Calculated properties

[LAK on r²SCAN geometries] InGaZnO₄ (amorphous, quench rate = 270 K/ps), In atom (neighbours O at 2.14, 2.14, 2.15, 2.18 and 2.24 Å; nearest metal Zn at 3.08 Å; 2.29 Å from the defect) at an O vacancy (charge +1; the missing O was bonded to 2 In, 1 Ga and 1 Zn; nearest metals Ga at 1.9 Å, Zn at 2.0 Å, In at 2.2 Å, In at 2.3 Å and In at 3.7 Å) (remark: a learned potential made the glass; it may ionize in a larger cell; this form is never the stable one in HSE06): net s spin on the atom (in its PAW sphere) = 0.024 electrons, net p spin on the atom (in its PAW sphere) = 0.007 electrons, net d spin on the atom (in its PAW sphere) = 0.003 electrons